First-principles data

| Crystal | System | Functional | Remark | Minimum energy thermochemically required for the reaction at 0 K [eV] |
|---|---|---|---|---|
| gas-phase ion-pair formation e⁻ + GaCl2(SMe) → GaCl(SMe)⁺ + Cl⁻ + e⁻ | - | PBE0-D3(BJ)//ωB97X-D3(BJ) | not checked against measurements | 8.04 |
| gas-phase ion-pair formation e⁻ + WF5(NHMe) → WF5⁻ + NHMe⁺ (rearranged) + e⁻ | - | ωB97M-V//ωB97X-D3(BJ) | not checked against measurements; far from the other functionals | 6.72 |
| GeCl(OH2) + Cl⁻ channel of DEA to gaseous GeCl2(OH2) | - | ωB97M-V//ωB97X-D3(BJ) | not checked against measurements | 0.62 |
| reaction Al(SiCl3)Cl2(g) + e⁻ → AlCl2⁻(g) + SiCl3(g) | - | r2SCAN-D4//ωB97X-D3(BJ) | not checked against measurements | 0.64 |
| the gas-phase dissociative ionization e⁻ + NbH → Nb⁺ + H + 2 e⁻ | - | PBE0-D3(BJ)//ωB97X-D3(BJ) | not checked against measurements; an atom's spin-orbit lowering may be too small | 9.42 |
| the gas-phase dissociative electron attachment e⁻ + triazole → C2H2N3⁻ (SMILES C1=NC=N[N]1) + H | parent molecule: 1,2,4-triazole | r2SCAN-D4//ωB97X-D3(BJ) | not checked against measurements | 1.29 |
| gas-phase electron-impact dissociative ionization e + AsOBr → AsBr⁺ + O + 2e | - | PBE0-D3(BJ)//ωB97X-D3(BJ) | not checked against measurements | 13.71 |
| the gas-phase dissociative ionization e⁻ + Ni(EtCp)(OH) → Ni(EtCp) + OH⁺ + 2 e⁻ | - | ωB97M-V//ωB97X-D3(BJ) | not checked against measurements | 17.01 |
| gas-phase electron-impact dissociative ionization e + RuBr(CO)4 → Ru(CO)4⁺ + Br + 2e | - | B2GP-PLYP-D3(BJ)//ωB97X-D3(BJ) | not checked against measurements | 10.00 |
| gas-phase dissociative ionization e⁻ + InMe2(CH2SiMe3) → InMe(CH2SiMe3) + CH3⁺ + 2 e⁻ | - | ωB97M-V//ωB97X-D3(BJ) | not checked against measurements | 12.48 |
| H⁻ formation via the gas-phase ion-pair process SiH + e → H⁻ + Si⁺ + e | - | r2SCAN-D4//ωB97X-D3(BJ) | not checked against measurements | 10.62 |
| the gas-phase ion-pair formation e⁻ + CF3CF2CH3 → CH3CF2⁺ + CF3⁻ + e⁻ | parent molecule: 1,1,1,2,2-pentafluoropropane | ωB97M-V//ωB97X-D3(BJ) | not checked against measurements | 9.94 |
| the gas-phase dissociative ionization e⁻ + InOBr → InBr⁺ + O + 2 e⁻ | - | PBE0-D3(BJ)//ωB97X-D3(BJ) | not checked against measurements | 11.26 |
| gas-phase dissociative ionization e⁻ + SnMe3(SMe) → SnMe3⁺ + SMe + 2 e⁻ | - | r2SCAN-D4//ωB97X-D3(BJ) | not checked against measurements | 9.33 |
| electron-impact ion-pair formation from gas-phase FeI(CO) giving Fe(CO)⁺ and I⁻ | - | B2GP-PLYP-D3(BJ)//ωB97X-D3(BJ) | not checked against measurements | 7.46 |
| gas-phase dissociative electron attachment e⁻ + TiMeF2 → TiF2⁻ + CH3 | - | r2SCAN-D4//ωB97X-D3(BJ) | not checked against measurements | 1.86 |
| e + Fe(CO) → CO+ + Fe- + e (ion-pair production, gas phase) | - | r2SCAN-D4//ωB97X-D3(BJ) | not checked against measurements; a ground state's spin is unsure; the neutral has a lower form | 14.53 |
| gas-phase dissociative electron attachment e⁻ + AlCl(NEt2) → Al(NEt2) + Cl⁻ | - | B2GP-PLYP-D3(BJ)//ωB97X-D3(BJ) | not checked against measurements | -0.15 |
| gas-phase electron-impact dissociative ionization e + GaF2Cl → GaF2⁺ + Cl + 2e | - | ωB97M-V//ωB97X-D3(BJ) | not checked against measurements | 13.35 |
| the gas-phase dissociative ionization e⁻ + TiF4(CO) → TiF3(CO) + F⁺ + 2 e⁻ | - | ωB97M-V//ωB97X-D3(BJ) | not checked against measurements | 22.84 |
| RuOF2⁻ formation by electron attachment to gas-phase RuO2F2 with loss of a neutral oxygen atom | - | r2SCAN-D4//ωB97X-D3(BJ) | not checked against measurements | 1.73 |
| gas-phase dissociative electron attachment e⁻ + SiMe2(OSiH3) → SiMe2⁻ + SiH3O | - | PBE0-D3(BJ)//ωB97X-D3(BJ) | not checked against measurements | 4.01 |
| gas-phase ion-pair formation e⁻ + Sc(MeCp) → Sc⁺ + MeCp⁻ + e⁻ | - | B2GP-PLYP-D3(BJ)//ωB97X-D3(BJ) | not checked against measurements | 8.25 |
| gas-phase dissociative ionization e⁻ + Ni(OH)(acac) → Ni(OH)⁺ + acac + 2 e⁻ | acac: acetylacetonato | r2SCAN-D4//ωB97X-D3(BJ) | not checked against measurements | 12.71 |